Crystal & System & Method & Remark & Result \\
\hline
KNbO3 perovskite & biaxially strained (001) film, ε = 0%, space group R3m, pseudo-cubic frame with a ≤ b & r2SCAN+rVV10 & this method missed its lab check; the cell is polar, so this may be a frozen ferroelectric's response; r2SCAN+rVV10 missed a lab check of how strain shifts anatase's soft mode & Δε_soft/ε_ion along a 0.72; soft-mode fraction of the ionic dielectric constant along b 0.72 \\
anatase-phase TiO2/SiO2 superlattice with (001) interfaces & period of 1 + 1 cation planes, relaxed to zero stress, I-4m2 symmetry, axes a ≤ b referred to the ideal anatase cell & LDA & the same calculation in r2SCAN+rVV10 missed its lab check & Δε_soft/ε_ion along a 0.43; soft-mode fraction of the ionic dielectric constant along b 0.43 \\
rutile TiO2 & (101) film at 0% biaxial strain, space group I212121, the ideal rutile cell's axes & PBEsol & the same calculation in r2SCAN+rVV10 missed its lab check; its symmetry isn't settled; r2SCAN+rVV10 missed a lab check of how strain shifts anatase's soft mode; undoped rutile TiO2 comes out much too soft & Δε_soft/ε_ion along a 0.92; soft-mode fraction of the ionic dielectric constant along b 0.93 \\
MgO in the rock-salt structure with Be occupying 2 of the 16 Mg sites in the cell & one quasi-random cell, (001) film clamped to the lattice of TiN, space group P1, pseudocubic axes a ≤ b & r2SCAN+rVV10 & this method missed its lab check; r2SCAN+rVV10 missed a lab check of how strain shifts anatase's soft mode & Δε_soft/ε_ion along a 0.15; proportion of the ionic dielectric response along c arising from the soft phonon 0.20 \\
TiO2:Pb,F (rutile, 1 Pb_Ti + 2 F_O in 16 f.u.) & lowest-energy configuration found, relaxed to zero stress, space group C2, parent rutile axes with a ≤ b & LDA & the same calculation in r2SCAN+rVV10 missed its lab check; the rutile cell can't hold a distortion that may lower it; the gap is narrow, which makes responses unsure; undoped rutile TiO2 comes out much too soft & Δε_soft/ε_ion along a 0.11; soft-mode fraction of the ionic dielectric constant along b 0.11; proportion of the ionic dielectric response along c arising from the soft phonon 0.48 \\